## BaMn2Sb2 (space group I4/mmm), +3% uniaxial strain along [100], other dimensions held
MS-B86bl results
remark: not the ground state
magnetic moment per atom: 1.62 μ_B/atom

## Al₂EuGaSi (space group I4mm)
LDA (VWN) results
magnetic moment per atom: 1.37 μ_B/atom